Computed values

Crystal & Space group & Theory & Result \\
\hline
Li$_{3}$MgPd$_{2}$Ge$_{2}$ & R3m, #160 & r2SCAN & density 5.83 g cm⁻³; energy above the convex hull of competing phases 3 meV/atom; cohesive energy per atom 3.34 eV/atom; electronic DOS g(E$_{F}$) 0.31 per eV per atom \\
HfTc2Sb & Fm-3m, cubic & r2SCAN & density 12.30 g cm⁻³; energy above the convex hull of competing phases 24 meV/atom; electronic DOS g(E$_{F}$) 0.58 per eV per atom \\